First-principles data

DFT-PBEsol gives hcp Ru (P63/mmc) (remark: not checked against measurements) an AFS (sum of spin-up and spin-down) of 66.8 Å⁻², an average carrier speed at the Fermi level of 7.44 ×10⁵ m/s and a density of states at the Fermi level of 0.779 states/(eV atom).